Simulation summary

SiO2 etching by aqueous OH⁻ plus N(CH3)4⁺ (cluster SiF3-OSi(OH)3, Si-O bond broken) (3 additional explicit water molecules, 1 M preassociated etchant, associative pathway) was studied in LC-ωPBE-D3(BJ)/SMD//B3LYP-D4 (remark: this method missed its lab check), where its largest free energy barrier at 25 °C measured from the reactants or any preceding minimum equals 64.3 kJ mol⁻¹ and its base-10 logarithm of the per-bond Eyring rate in s⁻¹ at 25 °C and a pre-associated etchant concentration of 1 mol L⁻¹ equals 1.5.